First-principles data

Q: What does RPBE on rescaled r²SCAN geometries give for (100) cleavage through a layer of substitutional Rh on Mo sites in molybdenum (Im$\bar{3}$m) (rhodium sheet concentration 2.52/nm², equivalent to 1 in every 4 primitive planar cells, neutral supercell, split at an interlayer distance of 1.58 Å) (remark: the same calculation in r2SCAN missed its lab check; may be of another magnetic state)?
A: The change in relaxed work of separation per Rh atom (bulk-to-surface segregation energy, negative if embrittling) is -1.85 eV and the change in relaxed work of separation ΔW$_{sep}$/W$_{sep}$,0 relative to the pure crystal is -12.3 %.

Task: estimate the rev-vdW-DF2 result for adsorbed IrCl on IrAl(110) (mixed Al/Ir termination, I precoverage 3.9 nm⁻²) (surface cell area 1.02 nm²).
Answer: net Bader charge of the adsorbate -1.25 e, work function change upon adsorption, ΔΦ 0.27 eV and highest harmonic vibrational frequency of the adsorbate 296 cm⁻¹